A (010)-oriented surface of NiAl3 in No. 11 (d_slab = 4.3 Å) was studied in DFT-PBEsol (remark: doubtful), where its density of states N(E) averaged over approximately EF ± 0.2 eV equals 0.543 states/eV per atom. A sheet of TaS2 in R-3m (2 layers) was studied in DFT (LDA), where its density of states N(E) averaged over approximately EF ± 0.2 eV equals 0.496 states/eV per atom. Within rSCAN, a (110)-oriented surface of BaGe5 in No. 74 (d_slab = 4.2 Å) is found to have a density of states N(E) averaged over approximately EF ± 0.2 eV of 0.276 states/eV per atom. Within DFT-PBE, a free-standing 2D crystal of ZrBr in No. 166 (1 monolayer) (remark: doubtful) is found to have a density of states N(E) averaged over approximately EF ± 0.2 eV of 0.197 states/eV per atom. Within r²SCAN+rVV10, a free-standing 2D crystal of Ta2PdSe6 in No. 12 (1 monolayer) is found to have a density of states N(E) averaged over approximately EF ± 0.2 eV of 0.112 states/eV per atom. A (10-10)-oriented surface of TiPdGe in No. 189 (d_slab = 15.1 Å) was studied in DFT-PBEsol, where its density of states N(E) averaged over approximately EF ± 0.2 eV equals 0.752 states/eV per atom. A free-standing 2D crystal of YCl in No. 166 (2-layer slab) was studied in DFT-PBEsol, where its density of states N(E) averaged over approximately EF ± 0.2 eV equals 1.777 states/eV per atom. Within DFT-PBE, the (11-20) surface of RuNiGe4 in R-3m (8.1 Å film) is found to have a density of states N(E) averaged over approximately EF ± 0.2 eV of 0.540 states/eV per atom. Within DFT (LDA), a (111)-oriented surface of Ta in No. 229 (d_slab = 7.6 Å) is found to have a density of states N(E) averaged over approximately EF ± 0.2 eV of 1.160 states/eV per atom. Within DFT (LDA), the (10-10) surface of Hf2CN in R-3m (5.5 Å film) is found to have a density of states N(E) averaged over approximately EF ± 0.2 eV of 0.532 states/eV per atom. A (001)-oriented surface of Pt3Au in No. 15 (d_slab = 6.9 Å) was studied in DFT-PBE (remark: doubtful), where its density of states N(E) averaged over approximately EF ± 0.2 eV equals 1.546 states/eV per atom. Within DFT-PBEsol, a (100)-oriented surface of MnP-type RhGe (d_slab = 11.3 Å) is found to have a density of states N(E) averaged over approximately EF ± 0.2 eV of 0.600 states/eV per atom. The (11-20) surface of MgAg in R-3m (8.9 Å film) was studied in BLYP, where its density of states N(E) averaged over approximately EF ± 0.2 eV equals 0.339 states/eV per atom. The (11-20) surface of IrCo in R-3m (6.5 Å film) was studied in DFT-PBE, where its density of states N(E) averaged over approximately EF ± 0.2 eV equals 1.383 states/eV per atom, its spin polarization ratio near the Fermi energy equals -11.93 % and its max. atomic spin moment ms equals 1.769 Bohr magnetons. Within DFT-PBEsol, SrAgNiAs2 in No. 119 is found to have a density of states N(E) averaged over approximately EF ± 0.2 eV of 0.369 states/eV per atom, a Hill-averaged shear modulus GH of 29.84 GPa, a modulus of elasticity (Hill average) of 79.70 GPa, an elastic stiffness coefficient c11 of 128.4 GPa, an elastic stiffness coefficient c12 of 51.88 GPa and an elastic stiffness coefficient c13 of 64.92 GPa. A sheet of HfSeTe in P3m1 (2 layers) was studied in PBE+D3(BJ), where its density of states N(E) averaged over approximately EF ± 0.2 eV equals 0.217 states/eV per atom.